Calculated properties

crystal	space group	case	functional	remark	result
trigonal Mo$_{2}$V$_{2}$S$_{7}$Se	P3m1	neutral S vacancy (site 6 of 7), 36 atoms/cell	r2SCAN+rVV10	-	electronic density of states near the Fermi level (within about 0.4 eV) 0.194 states/eV per atom; electron spin polarization in an energy window around E$_{F}$ -46.61 %; total spin magnetic moment of the cell 5.761 Bohr magnetons; maximum local spin moment 0.949 Bohr magnetons
tetragonal CaAuCuGe$_{2}$	I$\bar{4}$m2	-	AM05	-	electronic density of states near the Fermi level (within about 0.4 eV) 0.316 states/eV per atom
monoclinic TaW$_{2}$MoAs$_{6}$	Cm	neutral W vacancy (6-fold site), 30 atoms/cell	DFT (PBEsol)	-	electronic density of states near the Fermi level (within about 0.4 eV) 0.418 states/eV per atom
trigonal Hf$_{2}$TaNb$_{3}$N$_{6}$	P3m1	neutral N vacancy (site 3 of 6), 48 atoms/cell	DFT (r2SCAN)	-	electronic density of states near the Fermi level (within about 0.4 eV) 0.272 states/eV per atom
orthorhombic NbNiB$_{2}$	Pnma	Al atom occupying a Ni lattice site, 12.5% Al doping	DFT (PBEsol)	-	electronic density of states near the Fermi level (within about 0.4 eV) 0.364 states/eV per atom
hexagonal Ti$_{4}$BiN$_{2}$S	P$\bar{6}$m2	Zr atom occupying a Ti lattice site (site 1 of 2), substitution level 1/16	AM05	-	electronic density of states near the Fermi level (within about 0.4 eV) 0.533 states/eV per atom
BaMgAg2In2	C2/m	-	DFT (r2SCAN)	-	electronic density of states near the Fermi level (within about 0.4 eV) 0.476 states/eV per atom
C11b Cr$_{2}$Al	I4/mmm	Be atom occupying a Cr lattice site, substitution level 1/18	TASK	-	electronic density of states near the Fermi level (within about 0.4 eV) 0.658 states/eV per atom
Nb2VCN2	P3m1	neutral V vacancy (next to 6 N), 48-atom cell	r2SCAN+rVV10	-	electronic density of states near the Fermi level (within about 0.4 eV) 0.420 states/eV per atom; electron spin polarization in an energy window around E$_{F}$ 9.71 %; total spin magnetic moment of the cell 3.053 Bohr magnetons; maximum local spin moment 0.732 Bohr magnetons
tetragonal FrAlGe	P4/nmm	As atom occupying a Ge lattice site, substitution level 1/8	r2SCAN-L	-	electronic density of states near the Fermi level (within about 0.4 eV) 0.140 states/eV per atom
orthorhombic Cu$_{2}$In	Cmcm	neutral Cu vacancy, 36 atoms/cell	DFT (PBEsol)	-	electronic density of states near the Fermi level (within about 0.4 eV) 0.285 states/eV per atom
Ti$_{2}$ZnN MAX phase	-	-	sX-LDA	-	electronic density of states near the Fermi level (within about 0.4 eV) 0.421 states/eV per atom
hexagonal Ti$_{10}$Al$_{3}$Sb$_{3}$	P$\bar{6}$2m	-	hybrid DFT (HSE06)	-	electronic density of states near the Fermi level (within about 0.4 eV) 0.496 states/eV per atom
triclinic Hf$_{2}$W$_{2}$C$_{3}$	P$\bar{1}$	-	TM	-	electronic density of states near the Fermi level (within about 0.4 eV) 0.378 states/eV per atom
trigonal CoPtNi$_{2}$Si$_{5}$	P3m1	-	DFT (r2SCAN)	-	electronic density of states near the Fermi level (within about 0.4 eV) 0.356 states/eV per atom
Nb4NiInC2	P-6m2	-	DFT (r2SCAN)	-	electronic density of states near the Fermi level (within about 0.4 eV) 0.475 states/eV per atom
cubic Y$_{4}$Bi$_{3}$	I$\bar{4}$3d	neutral antisite Y on the Bi sublattice, 28 atoms/cell	r2SCAN+SOC	-	electronic density of states near the Fermi level (within about 0.4 eV) 0.909 states/eV per atom
monoclinic Pd$_{8}$Zn$_{3}$	C2/m	-	DFT (PBEsol)	-	electronic density of states near the Fermi level (within about 0.4 eV) 0.783 states/eV per atom
rhombohedral Ag$_{3}$Cu$_{2}$	R$\bar{3}$m	Pt atom occupying an Ag lattice site (next to 12 Ag), substitution level 1/21	DFT (r2SCAN)	-	electronic density of states near the Fermi level (within about 0.4 eV) 0.270 states/eV per atom
orthorhombic TiNb$_{6}$Ga	Amm2	Hf atom occupying a Ti lattice site, substitution level 1/4	DFT (r2SCAN)	-	electronic density of states near the Fermi level (within about 0.4 eV) 0.992 states/eV per atom
Ca3PtGa3Sn2	P31m	-	DFT (PBEsol)	-	electronic density of states near the Fermi level (within about 0.4 eV) 0.376 states/eV per atom
tetragonal ytterbium dirhodium disilicide	I4/mmm	Fe atom occupying a Rh lattice site, substitution level 1/10	DFT (r2SCAN)	doubtful	electronic density of states near the Fermi level (within about 0.4 eV) 2.276 states/eV per atom
Zr2TaNbTe8	P-3m1	neutral Nb-on-Zr antisite, 36-atom cell	DFT (r2SCAN)	-	electronic density of states near the Fermi level (within about 0.4 eV) 0.506 states/eV per atom
orthorhombic Ti$_{3}$SnC	Cmcm	neutral Ti vacancy (15-fold site), 30 atoms/cell	DFT (PBEsol)	-	electronic density of states near the Fermi level (within about 0.4 eV) 0.727 states/eV per atom